reaction Ru(dmbd)(CO)3* → Ru(dmbd)(CO)2* + CO* on Ru(0001) precovered with 7.5 NH per nm², 1.59 nm² cell, dmbd: 2,3-dimethylbutadiene by optB88-vdW//rev-vdW-DF2 (remark: the same calculation in rev-vdW-DF2 missed its lab check on clean surfaces' barriers) -> intrinsic activation energy of the surface step, from the adsorbed reactant 0.15 eV, transition-state energy referenced to the vapor-phase reactant -2.59 eV, ΔETS relative to the clean surface (gas-phase reference for both) 0.77 eV
MoOBr3(a) → MoOBr2(a) + Br(a) on the Mo(110) surface with a preadsorbed carbon density of 8.9 atoms/nm², surface cell area 1.12 nm² by RPBE//rev-vdW-DF2 (remark: the surface itself rearranges; an adsorbed state may be short-lived; the layer has a lower arrangement that the search missed; may include a further rebuilding of the surface) -> intrinsic activation energy of the surface step, from the adsorbed reactant 0.00 eV